Computed values

Within r2SCAN+rVV10, the band of the Hf-N stretch of N bonded to two C and Hf (mixed with the rock of CH3 bonded to N; symmetric N-C stretch of CH3 bonded to N; the higher in wavenumber of 2 such; one mode per cell) at the reacting site before the step O-H* + O-Hf(C5H5)(NMe2)2* → (O)2Hf(C5H5)(NMe2)* + HNMe2 (earlier: HfCp(NMe2)3 binds at O-H and loses NMe2 as HNMe2) on amorphous SiO2 with 4.1 OH per nm² (1.5 nm² cell) (remark: one small patch, and a learned potential made the glass) is found to have a mean internuclear distance r of the bonds taking part in the stretch of 2.006 Å, a bond-parallel Cartesian force constant k∥ between the two bonded atoms of 19.8 eV/Å² and a weight of the assigned motion in the band of 43 %.
Within r2SCAN+rVV10, the band of the antisymmetric N-H stretch of hydrogen-bonded NH2 bonded to Hf and Si (mixed with the N-H stretch of weakly hydrogen-bonded NH2 bonded to Hf and Si; one mode per cell) at the reacting site after the step N-H* + HfI4 → N-HfI3* + HI on β-Si3N4(0001) with 6.0 NH2 and 6.0 NH per nm² (1.5 nm² cell) (remark: the product may have lower forms) is found to have a mean internuclear distance r of the bonds taking part in the stretch of 1.017 Å, a bond-parallel Cartesian force constant k∥ between the two bonded atoms of 39.4 eV/Å², a weight of the assigned motion in the band of 53 % and a H-bond length, H to I or N of 2.55 Å.
The band of the symmetric Al-C stretch of CH3 bonded to Al (3 modes per cell) at the reacting site after the step O-SiMe3* + Al2Me6 → O-Al2Me5* + SiMe4 (earlier: SiMe3(NMe2) binds at O-H and loses NMe2 as HNMe2) on hydroxyl-covered (0001) face of alpha-Al2O3 with 15.3 bridged OH groups/nm² (cell area 1.4 nm²) was studied in PBEsol (remark: the product may have lower forms), where its mean internuclear distance r of the bonds taking part in the stretch equals 1.990 Å.
The band of the C-C stretch of CH bonded to two C and Ru (the 3rd highest in wavenumber of 4 such; one mode per cell) at the reacting site after the step RuCp2 → Ru(C5H5)* + C5H5* on Ru(0001) surface with a (2×2) overlayer of O in hcp hollows at 0.25 ML coverage (cell area 1.0 nm²) was studied in PBEsol (remark: the product may have lower forms), where its mean internuclear distance r of the bonds taking part in the stretch equals 1.432 Å.
Within PBEsol, the band of the Ga-O stretch of OH bonded to Ga (one mode per cell) at the reacting site after the step O-H* + O-AlCl2* → (O)2AlCl* + HCl (earlier: AlCl3 monomer binds at O-H and loses Cl as HCl) on amorphous InGaZnO4 surface carrying 6.9 × 10¹⁴ OH/cm² (cell area 1.2 nm²) (remark: one small patch, and a learned potential made the glass; other bonds also changed, which the equation doesn't show; the product may have lower forms) is found to have a mean internuclear distance r of the bonds taking part in the stretch of 1.783 Å.
Within PBEsol, the band of the Hf-O stretch of O bonded to two Ga and Hf (mixed with the Ga-O stretch of O bonded to two Ga and Hf; skeletal bend at Ga bonded to five O; one mode per cell) at the reacting site after the step HfCl4 → HfCl3* + Cl* on bare beta-Ga2O3 (010) (cell area 1.4 nm²) (remark: other bonds also changed, which the equation doesn't show; the product may have lower forms) is found to have a mean internuclear distance r of the bonds taking part in the stretch of 2.017 Å.
The band of the antisymmetric N-C stretch of CH3 bonded to N (mixed with the rock of CH3 bonded to N; the lower in wavenumber of 2 such; 3 modes per cell) at the reacting site after the step Hf(NMe2)4 → Hf(NMe2)3* + NMe2* on bare GaN(10-10) (1.0 nm² cell) was studied in r2SCAN+rVV10 (remark: the product may have lower forms), where its mean internuclear distance r of the bonds taking part in the stretch equals 1.471 Å, its bond-parallel Cartesian force constant k∥ between the two bonded atoms equals 18.0 eV/Å² and its weight of the assigned motion in the band equals 50 %.
Within r2SCAN+rVV10, the band of the Si-H stretch of SiH bonded to three C (5 modes per cell) at the reacting site before the step Si-H* + Hf(NMe2)4 → Si-Hf(NMe2)3* + HNMe2 on 4H-SiC(0001) with 1 ML of H atop the surface Si atoms (cell area 1.0 nm²) is found to have a mean internuclear distance r of the bonds taking part in the stretch of 1.490 Å and a bond-parallel Cartesian force constant k∥ between the two bonded atoms of 15.8 eV/Å².
Within rev-vdW-DF2, the band of the N-C stretch of CH3 bonded to N (mixed with the N-C stretch of CH2 bonded to C and N; rock of CH3 bonded to N; the higher in wavenumber of 2 such; one mode per cell) at the reacting site after the step Hf(NEtMe)4 → Hf(NEtMe)3* + NEtMe* on adsorbate-free Si(100) with tilted dimers in a p(2×2) arrangement (cell area 1.2 nm²) (remark: the product may have lower forms) is found to have a mean internuclear distance r of the bonds taking part in the stretch of 1.450 Å.
Within rev-vdW-DF2, the band of the Cu-O stretch of O bonded to three Cu and Hf (mixed with the antisymmetric Hf-O stretch of O bonded to three Cu and Hf; the lower in wavenumber of 2 such; one mode per cell) at the reacting site after the step HfCl4 → HfCl3* + Cl* on bare (111) surface of Cu2O (cell area 1.2 nm²) (remark: another termination may be more stable; the product may have lower forms) is found to have a mean internuclear distance r of the bonds taking part in the stretch of 1.909 Å.
Within r2SCAN+rVV10, the band of the C-O stretch of CO bonded to Mo (the lower in wavenumber of 2 such; 4 modes per cell) at the reacting site after the step Mo(CO)6 → Mo(CO)5* + CO* on Cu(111) with no preadsorbed species (cell area 0.9 nm²) (remark: the product may have lower forms) is found to have a mean internuclear distance r of the bonds taking part in the stretch of 1.152 Å and a bond-parallel Cartesian force constant k∥ between the two bonded atoms of 97.3 eV/Å².
The band of the Mo-Cl stretch of Cl bonded to Mo (one mode per cell) at the reacting site after the step MoO2Cl2 → MoO2Cl* + Cl* on bare Rh(111) (1.0 nm² cell) was studied in PBEsol (remark: the product may have lower forms), where its mean internuclear distance r of the bonds taking part in the stretch equals 2.252 Å.
The band of the symmetric Si-C stretch of CH3 bonded to Mo and Si (one mode per cell) at the reacting site before the step F* + SiMe3* → SiMe3F (earlier: SiMe3F dissociates at its bond to F) on bare Mo(110) (1.1 nm² cell) was studied in r2SCAN+rVV10, where its mean internuclear distance r of the bonds taking part in the stretch equals 1.919 Å and its bond-parallel Cartesian force constant k∥ between the two bonded atoms equals 10.0 eV/Å².
The band of the symmetric C-H stretch of CH3 bonded to N (the higher in wavenumber of 2 such; 2 modes per cell) at the reacting site after the step Hf(NEtMe)4 → Hf(NEtMe)3* + NEtMe* on adsorbate-free Ge(100) with tilted dimers in a p(2×2) arrangement (cell area 1.3 nm²) was studied in r2SCAN+rVV10 (remark: the product may have lower forms), where its mean internuclear distance r of the bonds taking part in the stretch equals 1.096 Å, its bond-parallel Cartesian force constant k∥ between the two bonded atoms equals 28.9 eV/Å² and its weight of the assigned motion in the band equals 79 %.
The band of the O-H stretch of hydrogen-bonded OH bonded to two Hf (2 modes per cell) at the reacting site before the step O-H* + SiCl4 → O-SiCl3* + HCl on hydroxylated monoclinic HfO2(-111) slab carrying 2.3 bridging and 2.3 terminal OH groups per square nanometer (cell area 1.3 nm²) was studied in r2SCAN+rVV10, where its mean internuclear distance r of the bonds taking part in the stretch equals 0.997 Å, its bond-parallel Cartesian force constant k∥ between the two bonded atoms equals 34.0 eV/Å² and its hydrogen-bonding distance r(H···O) equals 1.73 Å.
Within rev-vdW-DF2, the band of the O-H stretch of weakly hydrogen-bonded OH bonded to Al (one mode per cell) at the reacting site after the step O-H* + SiMe3(NMe2) → O-SiMe3* + HNMe2 on AlN(10-10) slab with a single H adsorbed on every top-layer N and a single OH on every top-layer Al (cell area 0.9 nm²) (remark: the product may have lower forms) is found to have a mean internuclear distance r of the bonds taking part in the stretch of 0.971 Å.